Computed values

| Compound | System | Method | Remark | Result |
|---|---|---|---|---|
| bare Cu(111) | ordered monolayer of the phosphonic acid C12H24F3O3P (R-PO(OH)2 → RPO3H* + ½ H2, R = 12,12,12-trifluorododecyl), 3.64 molecules per nm², 1 per cell | rev-vdW-DF2 | this kind of calculation missed its lab check; such changes were mostly too negative | change in work function on coating 0.30 eV |
| W(110) (clean surface) | ordered monolayer of the phosphonic acid C12H27O3P (R-PO(OH)2 → RPO3H* + ½ H2, R = dodecyl), 1-molecule cell, 4.72 molecules/nm² | optB88-vdW on rev-vdW-DF2 geometries | this kind of calculation missed its lab check; such changes were mostly too negative; noisy by about 0.05 eV | change in work function on coating -3.10 eV |
| pristine (111) face of Cu$_{2}$O | ordered monolayer of the phosphonic acid C6H6F9O3P (R-PO(OH)2 → RPO3H* + H*, R = 1H,1H,2H,2H-perfluorohexyl, H* on a surface anion), 1-molecule cell, 3.23 molecules/nm² | optB88-vdW on rev-vdW-DF2 geometries | this kind of calculation missed its lab check; such changes were mostly too negative; a non-stoichiometric surface may be more stable; includes a rearrangement of the surface | change in work function on coating (the step in the vacuum level, with no band bending) 0.62 eV |
| Mo(110) (clean surface) | ordered monolayer of the thiol C6H5F9S (R-SH → RS* + ½ H2, R = 1H,1H,2H,2H-perfluorohexyl), 1-molecule cell, 2.86 molecules/nm² | BEEF-vdW on rev-vdW-DF2 geometries | this kind of calculation missed its lab check; such changes were mostly too negative | change in work function on coating -0.04 eV |
| pristine m-HfO$_{2}$($\bar{1}$11) | ordered monolayer of the phosphonic acid C10H6F17O3P (R-PO(OH)2 → RPO3H* + H*, R = 1H,1H,2H,2H-perfluorodecyl, H* on a surface anion), 3-molecule cell, 3.44 molecules/nm² | optB88-vdW on rev-vdW-DF2 geometries | this kind of calculation missed its lab check; such changes were mostly too negative | change in work function on coating (the step in the vacuum level, with no band bending) 0.46 eV |
| bare (0001)-oriented α-Al$_{2}$O$_{3}$ substrate | ordered monolayer of the thiol C6H6S (R-SH → RS* + H*, R = phenyl, H* on a surface anion), 2-molecule cell, 5.11 molecules/nm² | rev-vdW-DF2 | this kind of calculation missed its lab check; such changes were mostly too negative | change in work function on coating (the step in the vacuum level, with no band bending) 0.50 eV |
| Co(0001) (clean surface) | ordered monolayer of the phosphonic acid C8H19O3P (R-PO(OH)2 → RPO3H* + ½ H2, R = octyl), 1-molecule cell, 3.17 molecules/nm² | optB88-vdW on rev-vdW-DF2 geometries | this kind of calculation missed its lab check; such changes were mostly too negative; noisy by about 0.05 eV | change in work function on coating -1.04 eV |
| bare anatase TiO2(101) | ordered monolayer of the thiol C12H26S (R-SH → RS* + H*, R = dodecyl, H* on a surface anion), 2.58 molecules per nm², 1 per cell | rev-vdW-DF2 | this kind of calculation missed its lab check; such changes were mostly too negative; protons moved, so the layer isn't quite the equation's product | change in work function on coating (the step in the vacuum level, with no band bending) -1.25 eV |
| Ru(0001) (clean surface) | ordered monolayer of the carboxylic acid C7H6O2 (R-COOH → RCOO* + ½ H2, R = phenyl), 2-molecule cell, 3.97 molecules/nm² | r2SCAN+rVV10 on rev-vdW-DF2 geometries | this kind of calculation missed its lab check; such changes were mostly too negative | change in work function on coating -1.66 eV |